Simulation summary

| crystal | functional | distance to the nearest Mo atom (at the easiest hop's saddle) [Å] | height above the clean surface's outermost atom (at the easiest hop's saddle) [Å] | Bader charge (at the easiest hop's saddle) [e] | magnitude of its Hirshfeld spin moment (at the easiest hop's saddle) [μB] |
|---|---|---|---|---|---|
| W/Mo(110) (single adatom, 3% biaxial compression) | r2SCAN+rVV10 | 2.35 | 1.86 | -0.15 | 0.00 |